With HSE, we obtain for a (100) slab of Ba3Ge4 in Immm (6.4 Å film) a calculated electronic band gap of 0.00 eV.

With r²SCAN, we obtain for the (101) surface of HfGeO4 in I41/a (13.2 Å film) a calculated electronic band gap of 4.13 eV.

With r²SCAN, we obtain for LaScZrPt2 in F222 a calculated electronic band gap of 0.00 eV.

Calculations on Bi2SbAs5Te6 in Pm with HSE yield a calculated electronic band gap of 0.00 eV.